Crystal	Symmetry	System	Theory	Remark	Result	experiment
In3PAsSb	Cm	-	PET-OMAD-S (machine-learned potential)	-	lowest zone-centre optic mode frequency (negative when imaginary) 45.48 1/cm	-
Ru2Cl3Br3	Amm2	neutral Ru-on-Cl antisite (site 1 of 2), 32-atom cell, from the pure elements	DFT (LDA)	doubtful: it includes the strain energy of another functional's geometry	E_f 5.16 eV	-
rock-salt HfN	-	-	RPBE	-	DOS near E_F (about ±0.4 eV) 0.310 states/eV per atom	-
BiSb3S3Te3	-	neutral antimony on the sulfur site (SbS) (next to 2 Bi and 1 Sb) in a sheet, 20-atom cell, from the pure elements	DFT-PBE	-	E_f 1.14 eV	-
beta-GaSe	-	atomically thin sheet, 3 layers	optB86b-vdW	-	EA 4.13 eV	GaSe (phase not stated): electron affinity = 3.35 eV
rammelsbergite (NiAs2)	Pnnm	(100) surface, 11.8 Å film	DFT-PBEsol	-	average nearest-neighbor distance 2.291 Å; distance between the top and bottom atomic planes of the slab 11.23 Å; smallest interatomic separation 2.241 Å	-
L12 LaPb3	-	-	PBE+D3(BJ)	-	DOS near E_F (about ±0.4 eV) 0.637 states/eV per atom	-
hcp Y(11-20) surface	-	7.2 Å film	DFT-PBEsol	-	surface energy σ 1.09 J/m^2	-